DFT results

- Sc₂HfIr₃ (space group No. 123): DFT (PBEsol) near-Fermi-level density of states (DOS, window half-width ≈ 0.2 eV) 0.372 states/eV per atom
- ZrAuGa (110) (space group No. 62), 3.4 Å slab: r2SCAN meta-GGA near-Fermi-level density of states (DOS, window half-width ≈ 0.2 eV) 0.672 states/eV per atom
- LaIrRhAs₂ (100) (space group No. 129), 4.3 Å slab: HISS near-Fermi-level density of states (DOS, window half-width ≈ 0.2 eV) 0.259 states/eV per atom
- CoNi (space group P-6m2), (11-20) surface, 6.1 Å film: BEEF-vdW near-Fermi-level density of states (DOS, window half-width ≈ 0.2 eV) 1.345 states/eV per atom, electron spin polarization in an energy window around EF -77.31 %, largest on-site spin moment 1.905 μB
- Ti2CoIn (space group C2/m), (110) surface, 9.0 Å film: r2SCAN meta-GGA near-Fermi-level density of states (DOS, window half-width ≈ 0.2 eV) 0.736 states/eV per atom
- BaLa2Se3 (space group P-3m1), (10-10) surface, 15.0 Å film: DFT (PBEsol) near-Fermi-level density of states (DOS, window half-width ≈ 0.2 eV) 0.631 states/eV per atom
- RuZn₂Si, (101̄0)-oriented film, thickness: approx. 10 Å, indexing: ordered cell, substitution: Fe for outermost Ru: DFT (PBEsol) near-Fermi-level density of states (DOS, window half-width ≈ 0.2 eV) 0.479 states/eV per atom, electron spin polarization in an energy window around EF -26.42 %, largest on-site spin moment 1.542 μB
- RhNbSe₂Te₂ (space group No. 6): rev-vdW-DF2 near-Fermi-level density of states (DOS, window half-width ≈ 0.2 eV) 0.207 states/eV per atom
- Nb₆WPt (100) (space group No. 139), 4.6 Å slab: DFT (PBEsol) near-Fermi-level density of states (DOS, window half-width ≈ 0.2 eV) 1.220 states/eV per atom
- MgIn₂ (101̄0) (space group No. 189), 9.7 Å slab: DFT (PBEsol) (remark: doubtful) near-Fermi-level density of states (DOS, window half-width ≈ 0.2 eV) 0.644 states/eV per atom
- Y₄Rh₂Au (101̄1) (space group No. 166), 8.2 Å slab: r2SCAN meta-GGA near-Fermi-level density of states (DOS, window half-width ≈ 0.2 eV) 0.903 states/eV per atom
- Y₃CuAl₅ (101̄0) (space group No. 189), 6.0 Å slab: HSE06 hybrid DFT near-Fermi-level density of states (DOS, window half-width ≈ 0.2 eV) 0.630 states/eV per atom
- ZrPdIn₂ (110) (space group No. 123), 6.8 Å slab: HSE06 hybrid DFT (remark: doubtful) near-Fermi-level density of states (DOS, window half-width ≈ 0.2 eV) 0.548 states/eV per atom
- HfAuAg, (110)-oriented film, thickness ~8 Å, Cd replacing the outermost Ag atoms: DFT-LDA near-Fermi-level density of states (DOS, window half-width ≈ 0.2 eV) 0.684 states/eV per atom
- PtAgCu₅Al (space group No. 160): DFT (PBEsol) near-Fermi-level density of states (DOS, window half-width ≈ 0.2 eV) 0.354 states/eV per atom, elastic stiffness c11 264.9 GPa, elastic stiffness c12 128.2 GPa, elastic stiffness c13 102.9 GPa, elastic stiffness c33 278.8 GPa, elastic stiffness c44 29.26 GPa
- PdAuAl₄ (101) (space group No. 123), 3.4 Å slab: optB88-vdW (remark: doubtful) near-Fermi-level density of states (DOS, window half-width ≈ 0.2 eV) 0.398 states/eV per atom